Calculated properties

| Compound | System | Theory | Remark | CBM depth below vacuum [eV] |
|---|---|---|---|---|
| PtSe2 | 2D form, +4% uniaxial strain in its plane, at right angles to a shortest lattice vector, other dimensions held | DFT-PBEsol | - | 4.5 |
| ZrSnSSe3 | sheet | DFT-PBE | doubtful | 5.9 |
| Sn2SSe3 | sheet | DFT-PBE | doubtful | 5.1 |
| MoSe2 | 2D form, +0.75% biaxial strain in its plane | DFT-PBEsol | - | 3.9 |
| WMoS4 | 2D form, +3% uniaxial strain in its plane, at right angles to a shortest lattice vector, other dimensions held | TPSS | - | 4.2 |
| AlNbAs2Br2 | sheet | DFT-r2SCAN | doubtful | 5.0 |
| SnO | 2D form | DFT-PBEsol | - | 2.5 |
| Bi3AsSe6 | 2D form, +4.8% uniaxial strain along a shortest lattice vector | PW91+SOC | doubtful | 5.6 |